DFT results

PET-OMAD-S (machine-learned potential) predicts that the (110) surface of TaNbW2 (P4/mmm) (9.1 Å film) has an E_surf of 3.0 J/m2. r2SCAN predicts that orthorhombic InGaAl10Sb2As10 (Fmm2) has a theoretical density of 4.125 g/cm^3, an average nearest-neighbor distance of 2.489 Å, a length of lattice vector a of 8.191 Å, a b of 8.202 Å, a c-axis lattice parameter of 34.68 Å and a mean separation ⟨d⟩ between indium and its 4 closest neighbors of 2.677 Å. HSE06 gives the (101) face of tetragonal Nb5Al3 (I4/mcm) (6.8 Å slab) a calculated energy band gap of 0.0 eV. PBEsol gives the (110) face of tetragonal Ti4RuCoCu2 (P4mm) (4.3 Å slab) a work function of 4.3 eV.